First-principles data

r2SCAN + spin-orbit coupling predicts that electrons in K2NaTlF6 [Fm-3m] has a S at carrier concentration 1e+18 cm⁻³ and T = 600 K of -548 uV/K, a S at carrier concentration 1e+19 cm⁻³ and T = 600 K of -351 uV/K, a S at carrier concentration 1e+20 cm⁻³ and T = 600 K of -167 uV/K and a S at carrier concentration 1e+21 cm⁻³ and T = 600 K of -47 uV/K.

r2SCAN + spin-orbit coupling predicts that AgBi2S3Cl [P21/m, No. 11] (remark: The undoped crystal's own electrons and holes change the coefficient by 10 μV/K or more up to 10¹⁸ per cm³ at 600 K and up to 10¹⁹ at 900 K, and the second set's often at heavier doping and lower temperature too. Those values hang on the gap, and on giving electrons and holes the same relaxation time. r2SCAN usually makes a gap too narrow. HSE06 gives these bands a gap of 1.16 eV) has an intrinsic σ/τ at 600 K of 0.0061 ×10¹⁸ per Ω m s and an intrinsic σ/τ at 900 K of 0.13 ×10¹⁸ per Ω m s.

r2SCAN predicts that AgOF [P-1, No. 2] has an average vibrational frequency of the silver atoms of 86 cm⁻¹, an average vibrational frequency of the oxygen atoms of 354 cm⁻¹ and an average vibrational frequency of the fluorine atoms of 192 cm⁻¹.

HSE06 + spin-orbit coupling gives electrons in NaBaSbS3 [P21/c] a maximum PF/τ at 300 K of 9.8 ×10¹⁰ W/(m K² s), a maximum PF/τ at 600 K of 21 ×10¹⁰ W/(m K² s) and a maximum PF/τ at 900 K of 30 ×10¹⁰ W/(m K² s).

r2SCAN predicts that Ag4(SO4)Te [P213] has a specific heat capacity at 300 K of 0.312 J g⁻¹ K⁻¹.

r2SCAN + spin-orbit coupling gives holes in Ba3Zn5In2O11 [F-43m, No. 216] (remark: The holes are so heavy that they may hop rather than move in bands, which the calculation assumes) a S at carrier concentration 1e+18 cm⁻³ and T = 900 K of 833 uV/K, a S at carrier concentration 1e+19 cm⁻³ and T = 900 K of 635 uV/K, a S at carrier concentration 1e+20 cm⁻³ and T = 900 K of 436 uV/K and a S at carrier concentration 1e+21 cm⁻³ and T = 900 K of 237 uV/K.

r2SCAN+U+rVV10 predicts that Cs3V2Br9 [P63/mmc, No. 194] (T = 300 K) has an a-axis lattice thermal conductivity of 0.42 W m⁻¹ K⁻¹, a lattice thermal conductivity κl in the b direction of 0.42 W m⁻¹ K⁻¹ and a LTC along the c-axis of 0.43 W m⁻¹ K⁻¹.

r2SCAN gives CaMg5S6 [C2/m, No. 12] an rms vibrational amplitude of calcium along a single axis at T = 298 K of 0.084 Å, an rms vibrational amplitude of magnesium along a single axis at T = 298 K of 0.098 Å and an rms vibrational amplitude of sulfur along a single axis at T = 298 K of 0.083 Å.

r2SCAN gives Tm(HCO2)3 [R3m] (remark: signs depend on the cell's orientation) an ionic Pockels tensor component r22^ion of -1.36 pm/V, an ionic Pockels tensor component r51^ion of -1.30 pm/V, an ionic Pockels tensor component r33^ion of 0.86 pm/V and an ionic Pockels tensor component r13^ion of -0.78 pm/V.

r2SCAN + spin-orbit coupling predicts that electron carriers in double perovskite Ba2MgUO6 (remark: The undoped crystal's own electrons and holes change the coefficient by 10 μV/K or more up to 10¹⁸ per cm³ at 900 K, and the second set's often at heavier doping and lower temperature too. Those values hang on the gap, and on giving electrons and holes the same relaxation time. r2SCAN usually makes a gap too narrow. HSE06 gives these bands a gap of 3.63 eV; The electrons are so heavy that they may hop rather than move in bands, which the calculation assumes) has a maximum PF/τ at 300 K of 0.16 ×10¹⁰ W/(m K² s), a maximum PF/τ at 600 K of 0.082 ×10¹⁰ W/(m K² s) and a maximum PF/τ at 900 K of 0.055 ×10¹⁰ W/(m K² s).

r2SCAN predicts that Sb5O6(PO4) [P212121, No. 19] has a maximum e33 over all directions of 0.15 C/m², a maximum longitudinal piezoelectric strain coefficient of 4.4 pC/N, a largest shear component of the piezoelectric strain tensor of 20.1 pC/N, an abs(dh) of 0.0 pC/N, a largest longitudinal piezoelectric voltage constant of 24.5 mV m/N and a highest electromechanical coupling constant K² (thickness mode) of 0.2 %.

HSE06 + spin-orbit coupling predicts that holes in Na2Mg(SeO4)2·2H2O [P-1] (remark: The holes are so heavy that they may hop rather than move in bands, which the calculation assumes) has a maximum PF/τ at 300 K of 8.9 ×10¹⁰ W/(m K² s), a maximum PF/τ at 600 K of 11 ×10¹⁰ W/(m K² s) and a maximum PF/τ at 900 K of 11 ×10¹⁰ W/(m K² s).

HSE06 + spin-orbit coupling predicts that electron carriers in Ag2SnTe2Se [Cmc21, No. 36] has a maximum PF/τ at 300 K with a Seebeck coefficient of at least 100 μV/K in magnitude of 1.0 ×10¹⁰ W/(m K² s), a maximum PF/τ at 600 K with a Seebeck coefficient of at least 100 μV/K in magnitude of 2.9 ×10¹⁰ W/(m K² s) and a maximum PF/τ at 900 K with a Seebeck coefficient of at least 100 μV/K in magnitude of 12 ×10¹⁰ W/(m K² s).

r2SCAN+U gives MnFeTi(PO4)3 [R3c, No. 161] (T = 600 K) a cubic-to-harmonic force ratio in percent at classical thermal displacements of 18, a four-phonon percentage of the total scattering rate of heat-carrying phonons of 30 and a wave-like tunneling share of κL in percent of 55.

r2SCAN predicts that Ba3Mn2S7 [I4/mmm, No. 139] has an rms vibrational amplitude of barium along a single axis at T = 0 K of 0.042 Å, an rms vibrational amplitude of manganese along a single axis at T = 0 K of 0.047 Å and an rms vibrational amplitude of sulfur along a single axis at T = 0 K of 0.060 Å.

r2SCAN+rVV10 gives RhSbS4 [C2/m, No. 12] (T = 300 K) a lattice thermal conductivity κL of 27 W m⁻¹ K⁻¹, a lattice thermal conductivity without isotope scattering of 27 W m⁻¹ K⁻¹, a phonon thermal conductivity κph in grains of size 100 nm of 12 W m⁻¹ K⁻¹, a thermal diffusivity due to phonons of 15 mm²/s, a heat capacity at constant volume (Cv) of 1.77 MJ/(m³ K) and a specific-heat-weighted anharmonic phonon linewidth in percent of frequency of 0.60.